DFT results

Formula  Space group  Case  Functional  Remark  Result
monoclinic HfO2  P2_1/c, No. 14  Al substitutional on Hf next to a W substitutional on Hf (AlHf–WHf), charge -1, spin 1, about C1 symmetry, nucleus: Hf with 7 O at 2.02 to 2.32 Å, 3.35 Å from the atom with the most spin  DD-PBE0 on HSE06 geometries  -  net spin on the atom (in its Voronoi cell) 0.004 electrons
zinc-blende GaP  F-43m, No. 216  N substitutional on P next to an O substitutional on P (NP–OP), charge 0, spin 1/2, about Cs symmetry, nucleus: P with 4 Ga at 2.36 Å, 6.02 Å from the atom with the most spin, mean of 2 alike  DFT-HSE06  -  net spin on the atom (in its Voronoi cell) 0.015 electrons; net s spin on the atom (in its PAW sphere) 0.002 electrons; net p spin on the atom (in its PAW sphere) 0.007 electrons
rutile SnO2  -  Al substitutional on Sn next to a Ga substitutional on Sn (AlSn–GaSn), charge -1, spin 1/2, about Cs symmetry, nucleus: Sn with 6 O at 2.04 to 2.19 Å, 2.19 Å from the atom with the most spin  DD-PBE0 on HSE06 geometries  -  net spin on the atom (in its Voronoi cell) -0.006 electrons
hexagonal La2O3  -  Sn substitutional on La (SnLa), charge 0, spin 1/2, about C3v symmetry, nucleus: La with 7 O at 2.38 to 2.76 Å, 5.33 Å from the atom with the most spin, mean of 3 alike  DFT-HSE06  this charge is never the stable one  net spin on the atom (in its Voronoi cell) 0.000 electrons
rutile GeO2  -  As substitutional on Ge (AsGe), charge 0, spin 1/2, about D2h symmetry, nucleus: As with 6 O at 1.93 to 1.96 Å, part of the defect and with the most spin  DFT-HSE06  this charge is never the stable one  net spin on the atom (in its Voronoi cell) 0.285 electrons; net s spin on the atom (in its PAW sphere) 0.323 electrons; net p spin on the atom (in its PAW sphere) -0.010 electrons; net d spin on the atom (in its PAW sphere) -0.003 electrons
α-Al2O3  -  La substitutional on Al next to a La substitutional on Al (LaAl–LaAl), charge -1, spin 1/2, about C1 symmetry, nucleus: La with 9 O at 2.17 to 3.02 Å, part of the defect, 3.29 Å from the atom with the most spin  PBEsol on HSE06 geometries  -  net spin on the atom (in its Voronoi cell) 0.206 electrons
4H-SiC  P6_3mc, No. 186  antisite Si on the C sublattice next to a Ti substitutional on Si (SiC–TiSi), 4H polytype, charge +1, spin 1/2, on the quasi-cubic site of C and the quasi-cubic site of Si, about C3v symmetry, nucleus: C with 3 Si at 1.86 to 1.90 Å and 1 Ti at 1.97 Å, 3.02 Å from the atom with the most spin, mean of 3 alike  r2SCAN on HSE06 geometries  -  net spin on the atom (in its Voronoi cell) 0.040 electrons
beta-Si3N4  -  Hg substitutional on Si (HgSi), charge +1, spin 3/2, about C1 symmetry, nucleus: Si with 4 N at 1.71 to 1.75 Å, 4.2 Å from the atom with the most spin, mean of 2 alike  r2SCAN on HSE06 geometries  the ground state is unsure  net spin on the atom (in its Voronoi cell) -0.003 electrons
bixbyite In2O3  Ia-3, No. 206  Sn substitutional on In next to a Zn substitutional on In (SnIn–ZnIn), charge +1, spin 1/2, on the In site with 6 O at a mean 2.19 Å and the In site with 6 O at a mean 2.19 Å, about C1 symmetry, nucleus: Sn with 6 O at 2.06 to 2.14 Å, part of the defect, 5.67 Å from the atom with the most spin  r2SCAN on HSE06 geometries  a lower, rearranged state exists  net spin on the atom (in its Voronoi cell) 0.000 electrons
cubic Y2O3  Ia-3, No. 206  Zr substitutional on Y next to an Y vacancy (ZrY–VY), charge -1, spin 1/2, on the Y site with 6 O at a mean 2.28 Å and the Y site with 6 O at a mean 2.28 Å, about C1 symmetry, nucleus: Y with 6 O at 2.11 to 2.40 Å, 2.4 Å from the atom with the most spin  DFT-HSE06  this charge is never the stable one  net spin on the atom (in its Voronoi cell) -0.005 electrons; net s spin on the atom (in its PAW sphere) -0.001 electrons; net p spin on the atom (in its PAW sphere) -0.002 electrons; net d spin on the atom (in its PAW sphere) -0.006 electrons; net f spin on the atom (in its PAW sphere) 0.001 electrons
diamond-cubic Ge  Fd-3m, No. 227  Cd on a lattice site (CdGe), at the measured lattice, charge -1, spin 1/2, about Cs symmetry, nucleus: Ge with 4 Ge at 2.45 Å, 3.93 Å from the atom with the most spin, mean of 2 alike  r2SCAN on HSE06 geometries  probably depends on the cell's size; sensitive to the k-mesh  net spin on the atom (in its Voronoi cell) 0.030 electrons
diamond cubic Si  Fd-3m, No. 227  In on a lattice site next to an interstitial Cr atom (In_Si–Cr_i), charge +1, spin 2, about Cs symmetry, nucleus: Si with 3 Si at 2.34 to 2.36 Å, 1 In at 2.67 Å and 1 Cr at 2.71 Å, 2.71 Å from the atom with the most spin, mean of 2 alike  PBEsol on HSE06 geometries  -  net spin on the atom (in its Voronoi cell) 0.019 electrons
α-quartz SiO2  P3221  Ge on Si's site next to interstitial Cu, charge +2, spin 1/2, about C1 symmetry, nucleus: Si with 4 O at 1.57 to 1.69 Å, 2.75 Å from the atom with the most spin  r2SCAN on HSE06 geometries  -  net spin on the atom (in its Voronoi cell) -0.001 electrons
ordered Hf0.5Zr0.5O2  Pc, No. 7  Y substitutional on Zr (YZr), polar orthorhombic phase, Hf and Zr in alternate (001) planes, charge +1, spin 1, about C1 symmetry, nucleus: Hf with 7 O at 2.05 to 2.22 Å, 3.69 Å from the atom with the most spin  PBEsol on HSE06 geometries  a lower, rearranged state exists  net spin on the atom (in its Voronoi cell) -0.013 electrons
zinc-blende InP  F-43m, No. 216  Se substitutional on P next to a P vacancy (SeP–VP), charge +1, spin 1/2, about C1 symmetry, nucleus: In with 3 P at 2.56 to 2.62 Å and 1 In at 3.29 Å, 4.1 Å from the atom with the most spin  DFT-HSE06  this charge is never the stable one  net spin on the atom (in its Voronoi cell) 0.191 electrons; net s spin on the atom (in its PAW sphere) 0.058 electrons; net p spin on the atom (in its PAW sphere) 0.094 electrons; net d spin on the atom (in its PAW sphere) 0.003 electrons
monoclinic Ga2O3  -  N substitutional on O next to a S substitutional on O (NO–SO), charge 0, spin 1/2, on the O site with 3 Ga at a mean 1.91 Å and the O site with 3 Ga at a mean 1.87 Å, about C1 symmetry, nucleus: S with 3 Ga at 2.19 to 2.28 Å, part of the defect, 3.21 Å from the atom with the most spin  PBEsol on HSE06 geometries  this charge is never the stable one  net spin on the atom (in its Voronoi cell) 0.038 electrons